Hf12PbCa7O32 (Cm)
functional: DFT (r2SCAN)
bulk elastic modulus: 124 GPa

Nb2MnMg2O8 (C2/c)
functional: r2SCAN+U
surface oxygen vacancy formation energy: 5.11 eV

AlAcO3 (Pm-3m), face: (1 0 0)
functional: a search for surface states (r2SCAN)
calculated part of the energy gap Eg taken up by surface states: 1.98 eV
calculated extension of filled surface states into the gap from the valence band edge: 0.26 eV
calculated energy depth to which empty surface states extend into the bandgap: 1.72 eV

W2NaRb3O8 (P-3m1), (01-11) facet
functional: band alignment in G0W0 (on r2SCAN's bands)
remark: about 1.7 eV more on a face of like energy
IP (G0W0): 7.04 eV
G0W0 electron affinity of the most stable surface: -0.68 eV

Y2PbO2 (I4/mmm)
functional: r2SCAN+rVV10
volume per atom: 20.4 Å3/atom

Cu2CaO4 (I41/a), face: (0 0 1), atoms: as cut
functional: a search for surface states (r2SCAN)
calculated part of the energy gap Eg taken up by surface states: 1.00 eV

V4Ni2O9 (P-3c1), (10-14) facet
functional: r2SCAN+rVV10
specific surface energy: 1.40 J/m²

AcB6 (Pm-3m), (111) facet
functional: DFT (r2SCAN)
specific surface energy: 1.55 J/m²

CrScGe2 (Pbam)
functional: DFT (r2SCAN)
bulk elastic modulus: 97 GPa

In2CuLi2 (R-3m)
functional: DFT (r2SCAN)
formation energy from the elements: -0.24 eV atom⁻¹

BaB4O7 (Pnma)
functional: DD-r2SCANH with spin-orbit coupling
difference between the lowest direct and fundamental band gaps (E_dir − Eg) in DD-r2SCANH: 0.15 eV

In2Sc2N (R-3m), (10-14) facet
functional: DFT (r2SCAN)
specific surface energy: 0.91 J/m²

Sn4Sr3Sb (I4/mcm), (110) facet
functional: r2SCAN+rVV10
specific surface energy: 0.65 J/m²

MgTi4N5 (I4/m), (001) surface
functional: RPBE
remark: on (001), next to N and Ti
RPBE energy barrier for dissociative chemisorption of H2(g): 0.89 eV
transition-state energy ETS for dissociative adsorption of H2 with the RPBE functional: 0.89 eV
dissociative chemisorption energy of H2 with fragments on neighbouring sites at the RPBE level: 0.70 eV

Ti3La4O12 (R-3)
functional: DFT (r2SCAN)
density: 6.32 g/cm³
formation energy with respect to competing phases: 9 meV/atom
cohesive energy (E_coh): 7.01 eV atom⁻¹

uzonite (tetraarsenic pentasulfide)
functional: r2SCAN+D4
bulk elastic modulus: 13 GPa

layered double perovskite SnCuLa2O6, (001) facet
functional: DFT (r2SCAN)
remark: on (001), next to La and O
energy barrier for H2 dissociation from the molecularly adsorbed state (r²SCAN): 0.45 eV
dissociative adsorption barrier of gas-phase H2 (r2SCAN): 0.256 eV
transition-state (TS) energy for H2 splitting at the r2SCAN level: 0.26 eV

BiRuSe (P21/c)
functional: r2SCAN+rVV10
G: 77 GPa
E-modulus: 190 GPa

Sn2GaTbO7 (P21/c)
functional: r2SCAN+rVV10
remark: 4f moments left out
net spin moment: 0.00 μB/atom

In2PbO5 (Cmcm), neutral point defect V_O, O-rich
functional: DFT (r2SCAN)
defect formation energy: 1.72 eV

Ag2BaGe2 (I4/mmm)
functional: r2SCAN+rVV10
net spin moment: 0.00 μB/atom

RuB (P-6m2)
functional: DFT (r2SCAN)
formation energy from the elements: -0.36 eV atom⁻¹

WLuO4 (P2/c)
functional: r2SCAN+rVV10
formation energy from the elements: -2.97 eV atom⁻¹

AlIr5Mg2B2 (P4/mbm)
functional: DFT (r2SCAN)
G: 125 GPa
E-modulus: 318 GPa